First-principles data

Task: estimate the r²SCAN result for C54-TiSi<sub>2</sub>(010)/Si(001) interface with Sn substituted for Si (1.35×10¹⁴ atoms/cm²) (remark: the contact is strongly strained; an idealized interface; this method failed its lab check).
Answer: energy on the substitutional site in the interior of Si relative to the main interface site 0.49 eV, substitutional impurity energy in the seventh atomic plane of silicon, referenced to the principal interface site 0.46 eV, E(Si site, 3rd atomic layer of Si) − E(main interface site) 0.31 eV, energy for Si-site substitution in the second atomic layer of Si with respect to the main interfacial site 0.00 eV, substitutional impurity energy in the first atomic plane of silicon, referenced to the principal interfacial site 0.09 eV and substitutional impurity energy on the Si site in bulk C54-TiSi<sub>2</sub>, relative to the main interface site 0.88 eV

Q: What does r²SCAN give for Si(110)/NiSi<sub>2</sub>(110) heterointerface with Al atoms occupying Si sites (1.59×10¹⁴ atoms/cm²) (remark: an idealized interface; this method failed its lab check)?
A: The E<sub>rel</sub> (Si site, NiSi<sub>2</sub> interior, main interface site = 0) is -0.05 eV.

Q: What does HSE06 give for C substituting for N at the Pt(001)/GaN(0001) interface (1.42×10¹⁴ atoms/cm²) (remark: an idealized interface; the same calculation in r2SCAN failed its lab check on Si and Ge)?
A: The E<sub>rel</sub> (N site, GaN interior, main interface site = 0) is 1.00 eV, the relative energy for N-site substitution in the fourth GaN atomic layer (main interface site = 0) is 0.66 eV and the energy at the N site in the second atomic layer of GaN relative to the main interface site is 0.00 eV.

Q: What does HSE06 give for Zr in place of Ti at the interface of C54-TiSi2(111) on Si(001) (1.12×10¹⁴ per cm²) (remark: an idealized interface; the same calculation in r2SCAN failed its lab check)?
A: The layer-resolved impurity site energy, titanium site, atomic layer 2 of TiSi<sub>2</sub> (C54 phase), vs. main interface site is 0.00 eV and the substitutional impurity energy on the Ti site in bulk C54-TiSi<sub>2</sub>, relative to the main interface site is 0.78 eV.

Task: estimate the r²SCAN result for Ge(001)/NiGe(001) heterointerface with Al atoms occupying Ge sites (1.03×10¹⁴ atoms/cm²) (remark: the contact is strongly strained; an idealized interface; this method failed its lab check).
Answer: energy on the substitutional site in the interior of Ge relative to the main interface site 0.80 eV, substitutional impurity energy in the seventh atomic plane of germanium, referenced to the principal interface site 0.76 eV, E(Ge site, 3rd atomic layer of Ge) − E(main interface site) 0.47 eV, substitutional impurity energy in the first atomic plane of germanium, referenced to the principal interfacial site 0.22 eV, energy at the Ge site in the second atomic layer of NiGe relative to the main interface site 0.08 eV and relative energy ΔE at the substitutional Ge site in the third atomic layer of NiGe (main interface site taken as zero) 0.00 eV

Task: estimate the r²SCAN result for the Cu interstitial at the interface between Ge and the Si(001) substrate (1.69×10¹⁴ atoms/cm²) (remark: another sort of site lies lower).
Answer: energy of an interstitial in bulk Si relative to the main interface site -0.03 eV, interstitial site energy at the interface, referenced to the main interface site 0.00 eV, energy for Ge-site substitution in the second atomic layer of Ge with respect to the main interfacial site -0.39 eV, energy of an interstitial in bulk Ge relative to the main interface site 0.54 eV and energy on the substitutional site in the interior of Ge relative to the main interface site -0.54 eV

Q: What does r²SCAN give for Si in place of Al or Ga at the interface of AlN on GaN(0001) (2.85×10¹⁴ per cm²)?
A: The E<sub>rel</sub> (Ga site, GaN interior, main interface site = 0) is -0.24 eV, the energy on the Ga site in the fifth atomic layer of GaN relative to the main interface site is -0.11 eV, the relative energy ΔE at the substitutional Ga site in the third atomic layer of GaN (main interface site taken as zero) is 0.00 eV, the energy change on moving the impurity from the main interface site to the Ga site in the first atomic layer of GaN is 0.13 eV, the energy at the Al site in the second atomic layer of AlN relative to the main interface site is 0.46 eV and the E<sub>rel</sub> (Al site, AlN interior, main interface site = 0) is 0.51 eV.

Q: What does r²SCAN give for P substituting for Si at the C49-TiSi<sub>2</sub>(021)/Si(110) interface (1.19×10¹⁴ atoms/cm²) (remark: the contact is strongly strained; an idealized interface; this method failed its lab check)?
A: The energy on the substitutional site in the interior of Si relative to the main interface site is 1.13 eV, the energy on the substitutional site in the fifth atomic layer of Si relative to the main interface site is 0.99 eV, the E(Si site, 3rd atomic layer of Si) − E(main interface site) is 0.74 eV, the substitutional impurity energy in the first atomic plane of silicon, referenced to the principal interfacial site is 0.15 eV, the E(X_Si, C49-TiSi<sub>2</sub> atomic layer 4) − E(X, main interface site) is 0.00 eV and the energy cost of moving the impurity from the main interface site to a substitutional Si site in the bulk of C49-TiSi<sub>2</sub> is 0.61 eV.

Q: What does HSE06 give for Sb in place of Si at the interface of Al(001) on Si(001) (1.69×10¹⁴ per cm²) (remark: the contact is strongly strained; a lone dopant may differ; an idealized interface; the same calculation in r2SCAN failed its lab check)?
A: The energy on the substitutional site in the interior of Si relative to the main interface site is 1.37 eV, the E(Si site, 3rd atomic layer of Si) − E(main interface site) is 0.63 eV and the substitutional impurity energy in the first atomic plane of silicon, referenced to the principal interfacial site is 0.00 eV.

Task: estimate the r²SCAN result for As in place of Si at the interface of TiN(001) on Si(001) (1.35×10¹⁴ per cm²) (remark: an idealized interface; this method failed its lab check).
Answer: energy on the substitutional site in the interior of Si relative to the main interface site 1.41 eV, substitutional impurity energy in the seventh atomic plane of silicon, referenced to the principal interface site 1.28 eV, E(Si site, 3rd atomic layer of Si) − E(main interface site) 0.87 eV and substitutional impurity energy in the first atomic plane of silicon, referenced to the principal interfacial site 0.00 eV

Q: What does HSE06 give for sulfur occupying the silicon site at the interface of GaP grown on (001)-oriented silicon (1.69×10¹⁴ atoms/cm²)?
A: The energy on the substitutional site in the interior of Si relative to the main interface site is 0.34 eV and the energy for Si-site substitution in the second atomic layer of Si with respect to the main interfacial site is 0.00 eV.

Task: estimate the HSE06 result for Si→Ga substitution at the ScSi(010)/Si(001) junction interface (1.69×10¹⁴ atoms/cm²) (remark: a lone dopant may differ; an idealized interface; the same calculation in r2SCAN failed its lab check).
Answer: energy on the substitutional site in the interior of Si relative to the main interface site 1.33 eV, E(Si site, 3rd atomic layer of Si) − E(main interface site) 0.14 eV, energy for Si-site substitution in the second atomic layer of Si with respect to the main interfacial site 0.00 eV and E<sub>rel</sub> (Si site, ScSi interior, main interface site = 0) 0.81 eV

Task: estimate the r²SCAN result for Al in place of Ge at the interface of GaAs on Ge(001) (1.55×10¹⁴ per cm²).
Answer: energy on the substitutional site in the interior of Ge relative to the main interface site 0.70 eV, substitutional impurity energy in the seventh atomic plane of germanium, referenced to the principal interface site 0.72 eV, E(Ge site, 3rd atomic layer of Ge) − E(main interface site) 0.71 eV, energy for Ge-site substitution in the second atomic layer of Ge with respect to the main interfacial site 0.89 eV and substitutional impurity energy in the first atomic plane of germanium, referenced to the principal interfacial site 0.00 eV

Task: estimate the HSE06 result for scandium substitution for nickel at the NiSi<sub>2</sub>(110)/Si(110) interface (1.59×10¹⁴ atoms/cm²) (remark: another sort of site lies lower; a lone dopant may differ; an idealized interface; the same calculation in r2SCAN failed its lab check).
Answer: energy change on moving the impurity from the main interface site to the Ni site in the first atomic layer of NiSi<sub>2</sub> 0.00 eV, energy change on moving the impurity from the main interface site to the Si site in the first atomic layer of NiSi<sub>2</sub> -1.87 eV and E<sub>rel</sub> (Ni site, NiSi<sub>2</sub> interior, main interface site = 0) 1.29 eV

Task: estimate the r²SCAN result for P_Si substitutional defect at the Si(111)-SiO<sub>2</sub> interface, graded-interface model (1.95×10¹⁴ atoms/cm²) (remark: a nearly equal site gives another shift; energies inside the oxide are probably several eV too high; an idealized interface; this method failed its lab check).
Answer: energy on the substitutional site in the interior of Si relative to the main interface site 0.08 eV, energy at the substitutional site in the sixth Si atomic layer relative to the main interface site 0.10 eV, E(Si site, 3rd atomic layer of Si) − E(main interface site) 0.02 eV, substitutional impurity energy in the first atomic plane of silicon, referenced to the principal interfacial site 1.14 eV, energy for Si-site substitution in the second atomic layer of Si with respect to the main interfacial site 0.00 eV and E<sub>rel</sub> (Si site, SiO<sub>2</sub> interior, main interface site = 0) 4.46 eV

Q: What does r²SCAN give for Si→Bi substitution at the TiSi(111)/Si(001) junction interface (1.12×10¹⁴ atoms/cm²) (remark: a lone dopant may differ; an idealized interface; this method failed its lab check)?
A: The energy on the substitutional site in the interior of Si relative to the main interface site is 1.28 eV, the substitutional impurity energy in the seventh atomic plane of silicon, referenced to the principal interface site is 1.13 eV, the E(Si site, 3rd atomic layer of Si) − E(main interface site) is 0.51 eV, the energy for Si-site substitution in the second atomic layer of Si with respect to the main interfacial site is 0.26 eV, the substitutional impurity energy in the first atomic plane of silicon, referenced to the principal interfacial site is 0.00 eV and the E<sub>rel</sub> (Si site, TiSi interior, main interface site = 0) is 2.74 eV.

Task: estimate the r²SCAN result for Mg replacing Al, Ga or In at the interface of In<sub>0.5</sub>Al<sub>0.5</sub>P grown on (001) In<sub>0.5</sub>Ga<sub>0.5</sub>P (1.55×10¹⁴ atoms/cm²).
Answer: E<sub>rel</sub> (In site, In<sub>0.5</sub>Ga<sub>0.5</sub>P interior, main interface site = 0) 0.10 eV, E<sub>rel</sub> (Ga site, In<sub>0.5</sub>Ga<sub>0.5</sub>P interior, main interface site = 0) -0.04 eV, energy with respect to the principal interfacial site when replacing Ga in the eighth atomic plane of In<sub>0.5</sub>Ga<sub>0.5</sub>P -0.03 eV, relative energy for In-site substitution in the fourth In<sub>0.5</sub>Ga<sub>0.5</sub>P atomic layer (main interface site = 0) 0.13 eV, relative energy for Ga-site substitution in the fourth In<sub>0.5</sub>Ga<sub>0.5</sub>P atomic layer (main interface site = 0) 0.00 eV and energy at the Ga site in the second atomic layer of In<sub>0.5</sub>Ga<sub>0.5</sub>P relative to the main interface site 0.01 eV

Q: What does r²SCAN give for carbon occupying the germanium site at the interface of GaAs grown on (110)-oriented germanium (1.46×10¹⁴ atoms/cm²)?
A: The energy on the substitutional site in the interior of Ge relative to the main interface site is 0.21 eV, the relative energy when replacing Ge in the 4th Ge atomic layer (main interface site taken as zero) is 0.20 eV, the energy for Ge-site substitution in the second atomic layer of Ge with respect to the main interfacial site is 0.18 eV and the substitutional impurity energy in the first atomic plane of germanium, referenced to the principal interfacial site is 0.00 eV.

Q: What does HSE06 give for Zn in place of Ge or Si at the interface of Ge on Si0.25Ge0.75(001) (1.59×10¹⁴ per cm²) (remark: the alloy is an ordered stand-in)?
A: The E<sub>rel</sub> (Si site, Si<sub>0.25</sub>Ge<sub>0.75</sub> interior, main interface site = 0) is 0.15 eV, the substitutional impurity energy in the first atomic plane of germanium, referenced to the principal interfacial site is 0.02 eV, the energy for Ge-site substitution in the second atomic layer of Ge with respect to the main interfacial site is 0.00 eV and the energy on the substitutional site in the interior of Ge relative to the main interface site is -0.05 eV.

Q: What does r²SCAN give for Li as an interstitial at the interface of SiO2 on Si(001), graded model (1.69×10¹⁴ per cm²) (remark: energies inside the insulator are largely the cost of charging the slab; a lone dopant may differ; an idealized interface; this method failed its lab check)?
A: The energy of an interstitial in bulk Si relative to the main interface site is 1.10 eV, the interstitial site energy at the interface, referenced to the main interface site is 0.00 eV and the energy difference, bulk interstitial in SiO<sub>2</sub> minus principal interface site is 1.59 eV.

Q: What does r²SCAN give for In in place of Si at the interface of NiSi2(110) on Si(110) (1.59×10¹⁴ per cm²) (remark: an idealized interface; this method failed its lab check)?
A: The E<sub>rel</sub> (Si site, NiSi<sub>2</sub> interior, main interface site = 0) is 0.31 eV.

Q: What does HSE06 give for interstitial oxygen segregated at the NiGe(001)/Ge(001) interface (1.03×10¹⁴ atoms/cm²) (remark: another sort of site lies lower; the contact is strongly strained; an idealized interface; the same calculation in r2SCAN failed its lab check)?
A: The energy of an interstitial in bulk Ge relative to the main interface site is 1.01 eV, the interstitial site energy at the interface, referenced to the main interface site is 0.00 eV and the energy difference, bulk interstitial in NiGe minus principal interface site is 2.50 eV.

Q: What does r²SCAN give for Mn replacing Al or Ga at the interface of Al<sub>0.25</sub>Ga<sub>0.75</sub>N grown on GaN(0001) (2.85×10¹⁴ atoms/cm²)?
A: The E<sub>rel</sub> (Ga site, Al<sub>0.25</sub>Ga<sub>0.75</sub>N interior, main interface site = 0) is 0.02 eV.

Task: estimate the r²SCAN result for Cl_i at the Ti<sub>3</sub>SiC<sub>2</sub>(0001)/4H-SiC(0001) interface (3.05×10¹⁴ atoms/cm²) (remark: a lone dopant may differ; an idealized interface; this method failed its lab check on Si and Ge).
Answer: energy difference between an interstitial deep in the 4H-SiC layer and the main interface site, E<sub>interstitial</sub> − E<sub>interface</sub> 5.81 eV, interstitial site energy at the interface, referenced to the main interface site 0.00 eV and energy difference, bulk interstitial in Ti<sub>3</sub>SiC<sub>2</sub> minus principal interface site -1.22 eV